Simulation summary

gaseous LuF2 (name: lutetium difluoride) was studied in binary-encounter-Bethe (BEB) theory on Hartree-Fock orbitals with an ωB97M-V threshold (remark: not checked against measurements; Hartree-Fock's electronic state may differ from DFT's), where its total electron-impact ionization cross section at 8 eV equals 0.210 Å², its total electron-impact ionization cross section at 10 eV equals 0.628 Å², its total electron-impact ionization cross section at 12 eV equals 0.967 Å², its total electron-impact ionization cross section at 15 eV equals 1.34 Å², its total electron-impact ionization cross section at 20 eV equals 2.19 Å² and its total electron-impact ionization cross section at 30 eV equals 3.65 Å². Within transition-state theory on r2SCAN+rVV10, the reaction SiCl4 → SiCl3* + Cl* on clean (100) surface of Si₀.₅Ge₀.₅ with p(2×2) ordering of buckled dimers (1.22 nm² cell, gas at 10 Pa) (remark: this method missed its lab check on sticking probabilities; a by-product's leaving isn't counted; a lower path may exist; one random arrangement of the alloy; the saddle covers only part of the step; with estimated vibrations) is found to have a log10(net TOF / s⁻¹) at 150 °C, without competing reactions of -0.2, a log10(net TOF / s⁻¹) at 250 °C, without competing reactions of 0.1, a log10(net TOF / s⁻¹) at 350 °C, without competing reactions of 0.3 and a log10(net TOF / s⁻¹) at 450 °C, without competing reactions of 0.4. Ru(10-11) with adsorbed CH₂C(C)O was studied in r2SCAN+rVV10//rev-vdW-DF2 (remark: the same calculation in rev-vdW-DF2 missed its lab check), where its energy of formation from CH₄(g), H₂O(g) and H₂(g) equals 2.72 eV. A surface Hf atom (bonded to 6 O and H; 1.9 Å below the adsorbate-free surface's top heavy atom; one of 2 alike) beside reacted B2H6 (rearranged) on hydroxylated m-HfO₂(-111) with terminal and bridging OH coverages of 2.3 and 2.3 nm⁻² (coverage 0.76 per nm²) was studied in r2SCAN+rVV10 (remark: other products may be lower), where its shortest Hf–O bond equals 2.00 angstrom, its longest Hf–O bond length equals 2.26 angstrom and its Hf–H bond length equals 2.32 angstrom.